r2SCAN+rVV10 on rescaled r2SCAN geometries run on niobium disilicide (NbSi2) [P6222, hexagonal], bound O–vacancy pair, with the vacancy on the Nb site,, O next to 3 Si (remark: not checked against measurements) finished: binding energy of interstitial oxygen to the vacancy excluding ZPE (positive for attraction) = 1.60 eV, vacancy trap binding energy for the oxygen interstitial (attraction positive, r2SCAN ZPVE included) = 1.61 eV